First-principles data

SnTiSr2O6 (space group #87)
functional: DFT (PBEsol)
calculated energy gap: 2.87 eV

Ga2AlP3 (space group Imm2)
functional: rSCAN
cell volume per atom: 20.3 Å^3/atom

β-NaS (space group P63/mmc)
functional: GW (G0W0@PBEsol)
calculated smallest direct gap: 2.849 eV

MgZn4S4Se (space group R3m), +1.5% uniaxial strain along [1-100], other dimensions held
functional: DFT (LDA)
hole effective mass mh* harmonically averaged over directions: 0.391 m₀
E_strain: 1.466 meV/atom
σ_uniaxial (tensile > 0): 1.781 GPa

Rb2OsCl3Br3 (space group Fmm2)
functional: MACE-MPA-0 (machine-learned potential)
E_f: -1.20 eV per atom

PbCs2BrI5 (space group #107)
functional: PET-OMAD-S (machine-learned potential)
cell volume per atom: 42.4 Å^3/atom

TiZrSr2O6 (space group #123), pressure: 3 GPa
functional: DFT (PBE)
change in cell volume: -1.786 %

PbMnSTe (space group #160)
functional: DFT (PBEsol)
remark: not the ground state
magnetization M: 1.25 Bohr magnetons per atom